Calculated properties

According to r²SCAN+rVV10, Zr₄NCl₆ (P3̄m1, trigonal) has a D_calc of 4.50 g cm⁻³, a ΔE vs. competing phases of 1 meV/atom, a cohesive energy of the solid of 5.36 eV/atom and a density of states at the Fermi energy of 0.09 per eV per atom. At the DFT-r2SCAN level, Zn₄TiSnO₈ (Pmc2₁, orthorhombic) shows a D_calc of 5.89 g cm⁻³, a ΔE vs. competing phases of 29 meV/atom and a cohesive energy of the solid of 4.64 eV/atom. At the r²SCAN+D4 level, CuNbCl6 (R3) shows a D_calc of 3.12 g cm⁻³ and a ΔE vs. competing phases of 7 meV/atom. According to DFT-PBE, Cs3Ag3Sb2 (R-3m) has a D_calc of 5.13 g cm⁻³, a ΔE vs. competing phases of -40 meV/atom and a cohesive energy of the solid of 2.25 eV/atom. According to DFT-r2SCAN, CaAgSb (Pnma, orthorhombic) has a D_calc of 5.98 g cm⁻³, a ΔE vs. competing phases of 7 meV/atom and a cohesive energy of the solid of 3.30 eV/atom. At the DFT-PBEsol level, NaPbF₃ (P6₃22, hexagonal) shows a D_calc of 5.71 g cm⁻³. According to DFT-r2SCAN, Ba₂Au (R3̄m, rhombohedral) has a D_calc of 5.19 g cm⁻³, a ΔE vs. competing phases of 7 meV/atom, a cohesive energy of the solid of 3.05 eV/atom and a density of states at the Fermi energy of 1.00 per eV per atom. According to DFT-PBE, NaTiSb (P4/nmm, tetragonal) has a D_calc of 4.28 g cm⁻³, a ΔE vs. competing phases of 111 meV/atom, a cohesive energy of the solid of 3.38 eV/atom and a density of states at the Fermi energy of 1.10 per eV per atom. At the DFT-r2SCAN level, MgPd₂Si (Fm3̄m, cubic) shows a D_calc of 7.67 g cm⁻³, a ΔE vs. competing phases of 85 meV/atom, a cohesive energy of the solid of 4.25 eV/atom and a density of states at the Fermi energy of 0.35 per eV per atom. At the DFT-PBE level, CePdCdIn (F4̄3m, cubic) shows a D_calc of 8.73 g cm⁻³, a ΔE vs. competing phases of 102 meV/atom, a cohesive energy of the solid of 3.24 eV/atom and a density of states at the Fermi energy of 1.57 per eV per atom. At the optB86b-vdW level, NbSe2Br2 (C2/m) shows a D_calc of 5.32 g cm⁻³. According to r²SCAN+rVV10, BaSeO3 (Pm-3m) has a D_calc of 6.47 g cm⁻³, a ΔE vs. competing phases of 406 meV/atom, a cohesive energy of the solid of 4.41 eV/atom and a density of states at the Fermi energy of 0.03 per eV per atom. According to r²SCAN+rVV10, KZn4As3 (R-3m) has a D_calc of 5.09 g cm⁻³ and a cohesive energy of the solid of 2.47 eV/atom. According to DFT-r2SCAN, ScCuSn (P6₃mc, hexagonal) has a D_calc of 6.59 g cm⁻³, a ΔE vs. competing phases of 18 meV/atom and a density of states at the Fermi energy of 0.15 per eV per atom. According to DFT-r2SCAN, TiMoC₂ (P6₃/mmc, hexagonal) has a D_calc of 6.91 g cm⁻³, a cohesive energy of the solid of 7.01 eV/atom and a density of states at the Fermi energy of 0.081 per eV per atom. According to DFT-r2SCAN, LuZrZn2 (Fm-3m) has a D_calc of 8.47 g cm⁻³, a ΔE vs. competing phases of 57 meV/atom, a cohesive energy of the solid of 3.53 eV/atom and a density of states at the Fermi energy of 0.74 per eV per atom. According to DFT-HSE06, Mg4ScPS4 (P4/nmm) has a D_calc of 2.81 g cm⁻³ and a ΔE vs. competing phases of 16 meV/atom. At the DFT-r2SCAN level, LiAlWO₅ (Cc, monoclinic) shows a D_calc of 5.31 g cm⁻³ and a cohesive energy of the solid of 6.03 eV/atom. At the r²SCAN+rVV10 level, Ti₂O₃(OH)₂·2H₂O (Cm, monoclinic) shows a D_calc of 2.73 g cm⁻³, a ΔE vs. competing phases of 54 meV/atom and a cohesive energy of the solid of 4.86 eV/atom. At the DFT-r2SCAN level, CaPdH₂ (P4/mmm, tetragonal) shows a D_calc of 5.14 g cm⁻³, a ΔE vs. competing phases of 9 meV/atom and a density of states at the Fermi energy of 0.25 per eV per atom. At the r²SCAN+rVV10 level, (HF)₃(OF₂) (P1, triclinic) (non-spin-polarized) shows a D_calc of 1.96 g cm⁻³ and a cohesive energy of the solid of 2.70 eV/atom. At the r²SCAN+rVV10 level, Li3Pb2Cl7 (C2/m) shows a D_calc of 4.43 g cm⁻³ and a cohesive energy of the solid of 3.46 eV/atom. At the DFT-r2SCAN level, Rb₂PbSnO₃ (R3m, rhombohedral) shows a D_calc of 5.38 g cm⁻³ and a ΔE vs. competing phases of 31 meV/atom. At the DFT-r2SCAN level, Rb2NbVO6 (C2/m) shows a D_calc of 3.97 g cm⁻³, a ΔE vs. competing phases of 26 meV/atom and a cohesive energy of the solid of 5.57 eV/atom. At the DFT-r2SCAN level, calcium zirconium oxide (CaZrO₃) (R3c, rhombohedral) shows a D_calc of 4.50 g cm⁻³ and a cohesive energy of the solid of 6.84 eV/atom. Experimentally, CaZrO3 (perovskite type, Pnma) has a density of 4.621 g/cm³ (X-ray cell volume). At the DFT-PBEsol level, BaAcTe2 (P63/mmc) shows a D_calc of 6.70 g cm⁻³ and a density of states at the Fermi energy of 0.49 per eV per atom. According to r²SCAN+rVV10, CoCu₂AgAu₇O₂ (P3m1, trigonal) has a D_calc of 15.00 g cm⁻³, a ΔE vs. competing phases of 41 meV/atom, a cohesive energy of the solid of 4.09 eV/atom and a density of states at the Fermi energy of 0.22 per eV per atom. According to r²SCAN+rVV10, Rb2BaHg2F4 (C2/m) has a D_calc of 5.67 g cm⁻³, a ΔE vs. competing phases of 184 meV/atom and a cohesive energy of the solid of 3.49 eV/atom. At the r²SCAN+rVV10 level, NaNbN₂ (Pnma, orthorhombic) shows a D_calc of 4.46 g cm⁻³ and a cohesive energy of the solid of 5.34 eV/atom. At the r²SCAN+rVV10 level, KH₄ClF₄ (P2, monoclinic) shows a D_calc of 1.71 g cm⁻³ and a cohesive energy of the solid of 3.31 eV/atom. According to DFT-r2SCAN, LiCu₂VO₄ (I4̄, tetragonal) has a D_calc of 4.69 g cm⁻³, a ΔE vs. competing phases of 25 meV/atom and a cohesive energy of the solid of 4.93 eV/atom. According to r²SCAN+rVV10, RhHg₂ (P4/mmm, tetragonal) has a D_calc of 13.33 g cm⁻³, a ΔE vs. competing phases of 0 meV/atom, a cohesive energy of the solid of 2.46 eV/atom and a density of states at the Fermi energy of 0.29 per eV per atom.